Calculated properties

* Ba2 Nb2 O7 [C2/m], P = 12 GPa: BEEF-vdW calculated direct gap E_g,dir 3.271 eV
* Ag1 S1 Sc1 Se1 [Cm], biaxially strained by -3% in the (010) plane: HSE06 calculated direct gap E_g,dir 2.381 eV
* beta-selenium dioxide, biaxially strained by -0.8% in the (001) plane: evGW@r2SCAN calculated direct gap E_g,dir 6.603 eV
* Al1 Ga4 In2 Sb7 [Imm2]: r2SCAN+rVV10 calculated direct gap E_g,dir 0.456 eV
* AgPbBr3 [Pm], +2.4% biaxial strain in the (001) plane: PBEsol calculated direct gap E_g,dir 2.071 eV
* Cd2Al2S2Se3 [P-3m1]: HSE06+D3 calculated direct gap E_g,dir 1.616 eV
* Bi2 Mg1 Rb2 Sr1 [P-4m2], at the lattice parameters of Cs2SrMgBi2: LDA (VWN) calculated direct gap E_g,dir 0.271 eV
* ordered Si0.5Sn0.5 [P6_3mc], +2% biaxial (0001) strain at constant perpendicular cell length: HSE06 calculated direct gap E_g,dir 0.612 eV, E_strained − E_unstrained 10.70 meV/atom, average in-plane stress (tensile positive) 3.023 GPa